Calculated properties

Task: estimate the r²SCAN result for tetragonal Ca4MgSn3 (I4/mcm).
Answer: average interband ε2 from 800 to 2500 nm 8.2, average 700–1350 nm optical absorption per particle volume for a small spherical nanoparticle in water 5.8 μm² per μm³ and average 400–700 nm optical absorption per particle volume for a small spherical nanoparticle in water 13.6 μm² per μm³

Task: estimate the r2SCAN+rVV10 result for trigonal Au6Bi2Ca (P3m1).
Answer: average interband ε2 from 800 to 2500 nm 41.2, average 700–1350 nm optical absorption per particle volume for a small spherical nanoparticle in water 3.9 μm² per μm³ and average 400–700 nm optical absorption per particle volume for a small spherical nanoparticle in water 12.2 μm² per μm³

Task: estimate the r²SCAN result for cubic As4Ni8Pd3 (Fm-3m).
Answer: average interband ε2 from 800 to 2500 nm 51.2, average 700–1350 nm optical absorption per particle volume for a small spherical nanoparticle in water 4.3 μm² per μm³ and average 400–700 nm optical absorption per particle volume for a small spherical nanoparticle in water 17.4 μm² per μm³

Task: estimate the r²SCAN result for Sc2S (P4/nmm).
Answer: average interband ε2 from 800 to 2500 nm 29.5, average 700–1350 nm optical absorption per particle volume for a small spherical nanoparticle in water 7.5 μm² per μm³ and average 400–700 nm optical absorption per particle volume for a small spherical nanoparticle in water 29.2 μm² per μm³

Q: What does r²SCAN give for Ta2W (I4/mmm)?
A: The average interband ε2 from 800 to 2500 nm is 25.6, the average 700–1350 nm optical absorption per particle volume for a small spherical nanoparticle in water is 5.7 μm² per μm³ and the average 400–700 nm optical absorption per particle volume for a small spherical nanoparticle in water is 12.7 μm² per μm³.

Task: estimate the r²SCAN result for Zr2Al3 (Fdd2).
Answer: average interband ε2 from 800 to 2500 nm 27.3, average 700–1350 nm optical absorption per particle volume for a small spherical nanoparticle in water 5.0 μm² per μm³ and average 400–700 nm optical absorption per particle volume for a small spherical nanoparticle in water 13.5 μm² per μm³

Q: What does r²SCAN give for Y4GaN3 (P63/mmc)?
A: The average interband ε2 from 800 to 2500 nm is 13.2, the average 700–1350 nm optical absorption per particle volume for a small spherical nanoparticle in water is 11.3 μm² per μm³ and the average 400–700 nm optical absorption per particle volume for a small spherical nanoparticle in water is 23.1 μm² per μm³.

Task: estimate the r²SCAN result for tetragonal IrZr2 (I4/mcm).
Answer: average interband ε2 from 800 to 2500 nm 49.4, average 700–1350 nm optical absorption per particle volume for a small spherical nanoparticle in water 5.1 μm² per μm³ and average 400–700 nm optical absorption per particle volume for a small spherical nanoparticle in water 14.0 μm² per μm³

Task: estimate the r²SCAN result for tetragonal N2TaZr3 (P4/nmm).
Answer: average interband ε2 from 800 to 2500 nm 35.7, average 700–1350 nm optical absorption per particle volume for a small spherical nanoparticle in water 5.0 μm² per μm³ and average 400–700 nm optical absorption per particle volume for a small spherical nanoparticle in water 22.4 μm² per μm³

Q: What does r²SCAN give for trigonal dimolybdenum carbide (P-31m)?
A: The average interband ε2 from 800 to 2500 nm is 48.2, the average 700–1350 nm optical absorption per particle volume for a small spherical nanoparticle in water is 4.7 μm² per μm³ and the average 400–700 nm optical absorption per particle volume for a small spherical nanoparticle in water is 10.9 μm² per μm³.

Task: estimate the r²SCAN result for cubic Bi5Se8 (F-43m).
Answer: average interband ε2 from 800 to 2500 nm 5.2, average 700–1350 nm optical absorption per particle volume for a small spherical nanoparticle in water 2.27 μm² per μm³ and average 400–700 nm optical absorption per particle volume for a small spherical nanoparticle in water 4.0 μm² per μm³

Q: What does r²SCAN give for HfCu6Al6 (Immm)?
A: The average interband ε2 from 800 to 2500 nm is 35.1, the average 700–1350 nm optical absorption per particle volume for a small spherical nanoparticle in water is 4.9 μm² per μm³ and the average 400–700 nm optical absorption per particle volume for a small spherical nanoparticle in water is 13.7 μm² per μm³.

Q: What does r²SCAN give for orthorhombic Ge2PtTm (Immm)?
A: The average interband ε2 from 800 to 2500 nm is 21.3, the average 700–1350 nm optical absorption per particle volume for a small spherical nanoparticle in water is 5.9 μm² per μm³ and the average 400–700 nm optical absorption per particle volume for a small spherical nanoparticle in water is 12.2 μm² per μm³.

Q: What does r²SCAN give for Cu3Au-type Ir3Ti?
A: The average interband ε2 from 800 to 2500 nm is 32.0, the average 700–1350 nm optical absorption per particle volume for a small spherical nanoparticle in water is 4.5 μm² per μm³ and the average 400–700 nm optical absorption per particle volume for a small spherical nanoparticle in water is 5.3 μm² per μm³.

Task: estimate the r²SCAN result for cubic AlCu7 (Fm-3m).
Answer: average interband ε2 from 800 to 2500 nm 24.0, average 700–1350 nm optical absorption per particle volume for a small spherical nanoparticle in water 1.4 μm² per μm³ and average 400–700 nm optical absorption per particle volume for a small spherical nanoparticle in water 28.4 μm² per μm³

Q: What does r2SCAN+rVV10 give for YCuIn (P-62m)?
A: The average interband ε2 from 800 to 2500 nm is 32.7, the average 700–1350 nm optical absorption per particle volume for a small spherical nanoparticle in water is 5.0 μm² per μm³ and the average 400–700 nm optical absorption per particle volume for a small spherical nanoparticle in water is 16.6 μm² per μm³.

Q: What does r²SCAN give for hexagonal C3InZr4 (P63/mmc)?
A: The average interband ε2 from 800 to 2500 nm is 24.2, the average 700–1350 nm optical absorption per particle volume for a small spherical nanoparticle in water is 5.4 μm² per μm³ and the average 400–700 nm optical absorption per particle volume for a small spherical nanoparticle in water is 14.8 μm² per μm³.

Q: What does r²SCAN give for hexagonal P4Rh6Y (P-6)?
A: The average interband ε2 from 800 to 2500 nm is 25.8, the average 700–1350 nm optical absorption per particle volume for a small spherical nanoparticle in water is 4.3 μm² per μm³ and the average 400–700 nm optical absorption per particle volume for a small spherical nanoparticle in water is 11.5 μm² per μm³.

Q: What does r²SCAN give for hexagonal Pt2Si3 (P63/mmc)?
A: The average interband ε2 from 800 to 2500 nm is 20.6, the average 700–1350 nm optical absorption per particle volume for a small spherical nanoparticle in water is 7.4 μm² per μm³ and the average 400–700 nm optical absorption per particle volume for a small spherical nanoparticle in water is 16.2 μm² per μm³.

Q: What does r²SCAN give for tetragonal InNd4Te3 (I4/mmm)?
A: The average interband ε2 from 800 to 2500 nm is 18.1, the average 700–1350 nm optical absorption per particle volume for a small spherical nanoparticle in water is 9.2 μm² per μm³ and the average 400–700 nm optical absorption per particle volume for a small spherical nanoparticle in water is 21.4 μm² per μm³.

Task: estimate the r²SCAN result for AlN3Ti4 MAX phase.
Answer: average interband ε2 from 800 to 2500 nm 46.7, average 700–1350 nm optical absorption per particle volume for a small spherical nanoparticle in water 3.7 μm² per μm³ and average 400–700 nm optical absorption per particle volume for a small spherical nanoparticle in water 19.2 μm² per μm³

Task: estimate the r²SCAN result for Pd13Se2 (P-1).
Answer: average interband ε2 from 800 to 2500 nm 58.7, average 700–1350 nm optical absorption per particle volume for a small spherical nanoparticle in water 3.9 μm² per μm³ and average 400–700 nm optical absorption per particle volume for a small spherical nanoparticle in water 17.2 μm² per μm³

Q: What does r²SCAN give for tetragonal Fe3Pd8 (I4/mmm)?
A: The average interband ε2 from 800 to 2500 nm is 32.9, the average 700–1350 nm optical absorption per particle volume for a small spherical nanoparticle in water is 3.9 μm² per μm³ and the average 400–700 nm optical absorption per particle volume for a small spherical nanoparticle in water is 14.7 μm² per μm³.

Task: estimate the r²SCAN result for rhombohedral Hf6O (R-3).
Answer: average interband ε2 from 800 to 2500 nm 37.2, average 700–1350 nm optical absorption per particle volume for a small spherical nanoparticle in water 4.3 μm² per μm³ and average 400–700 nm optical absorption per particle volume for a small spherical nanoparticle in water 12.5 μm² per μm³